First-principles data

We ran r2SCAN on a neutral Pb monovacancy (V_{Pb}) in TiZrPb₂O₆ (space group Pmm2, orthorhombic) (30-atom cell, from the pure elements) (remark: doubtful: it includes the strain energy of another functional's geometry) and found that its formation energy is 4.17 eV.

When a freestanding sheet of α-TiCl₃ (space group R3̄, rhombohedral) (2 layers) is calculated with r²SCAN+D3(BJ), the total magnetic moment per atom is 0.25 μB/atom.

We ran PBE+D3(BJ) on Bi₂Sb₂SeTe₅ (space group Pm, monoclinic) and found that its formation enthalpy is -0.19 eV/atom.

When the (100) surface of Ni2GeSi (space group Pmn21) (5.0 Å film) is calculated with PBE, the work function is 4.62 eV.

We ran r2SCAN on ordered Sn₀.₂Si₀.₇Ge₀.₁ (space group Cm, monoclinic) and found that its formation enthalpy is 0.09 eV/atom.

When a neutral O monovacancy (V_{O}) in spinel Co₂MgO₄ (28-atom cell) is calculated with r²SCAN+rVV10, the computed width of the largest electronic gap close to E_F is 1.454 eV and the computed E_LUMO − E_HOMO is 1.454 eV.

When a neutral Cd monovacancy (V_{Cd}) (site 2 of 2) in Zn₂CdO₃ (space group P3m1, trigonal) (36-atom cell, from the pure elements) is calculated with PBE, the formation energy is 4.29 eV.

We ran PBEsol on a (112̄0) slab of SnLi₂N₂ (space group P3̄m1, trigonal) (9.8 Å film) and found that its E_surf is 1.54 J/m².

We ran PBE+D3(BJ) on 1T-VTe₂ and found that its unit-cell parameter a is 3.575 Å, its c-axis length is 6.349 Å, its crystal density is 7.234 g/cm3, its average distance from each atom to its closest neighbor is 2.676 Å and its mean layer spacing is 6.349 Å. In the lab, VTe2 (P-3m1) shows a = 3.689, c = 6.405 Å (CdI2 type).

When a (100) slab of AlIn₂As₃ (space group I4̄m2, tetragonal) (10.5 Å film) is calculated with PBEsol, the electron affinity (EA) is 4.29 eV.

When a (100) slab of BiIn (space group P4/nmm, tetragonal) (12.4 Å film) is calculated with PBE, the work function is 4.00 eV.

We ran HSE06@PBE on a (112̄0) slab of BaGeF₆ (space group R3̄m, rhombohedral) (11.2 Å film) and found that its computed minimum direct band gap is 7.880 eV.